First-principles data

Task: estimate the PBEsol result for Mg2 O8 V3 (#12).
Answer: density of states within about 0.4 eV of the Fermi level 0.379 states/eV per atom, spin polarisation near the Fermi level 48.09 % and largest spin moment on one atom 0.799 μB

Q: What does LDA give for Hf1 S6 Zr2 (#164)?
A: The computed band gap is 0.00 eV.

Task: estimate the r²SCAN+rVV10 result for Ag1 Cd2 Ga1 S2 Se2 (#8) (remark: doubtful: it includes the strain energy of another functional's geometry).
Answer: formation energy -0.60 eV/atom

Q: What does HSE06+D3(BJ) give for C5H10CdN4O4S2 (P212121) (at 4 GPa)?
A: The computed band gap is 5.18 eV.